orthorhombic FeCo$_2$Ni$_3$Pt$_3$ (Pmmm) | r2SCAN | atomic volume: 12.6 Å^3/atom
orthorhombic Sc$_7$Ni$_2$Ga (Pmmn) | r2SCAN | atomic volume: 19.9 Å^3/atom